Computed values

outward migration of fluorine at Mo(111), adsorbed fluorine at 5.8 atoms per nm² (3 per cell), only the most loosely bound atom below the surface, moving from its most favorable site between 2.15 and 4.3 Å deep to the most favorable one at most 2.15 Å deep by rev-vdW-DF2 + harmonic transition-state theory (remark: not checked against measurements) → lg(k/s⁻¹) at 200 °C 9.7, lg(k/s⁻¹) at 300 °C 10.3, lg(k/s⁻¹) at 400 °C 10.7